Formula & Space group & Functional & Result \\
\hline
InSc2Au2AgO6 & C2/m & HSE06 & calculated lowest direct bandgap 1.80 eV \\
Ir2Rh2Si3Sb(100) slab & P21/c & r²SCAN & r²SCAN adsorption energy E_ads of molecularly adsorbed H2O -0.17 eV \\